Computed values

Formula  Case  Functional  Remark  ΔE vs. the undeformed cell [meV per atom]
A15 Cr3Pt  +2.25% biaxial strain parallel to (111)  r2SCAN  doubtful  9.950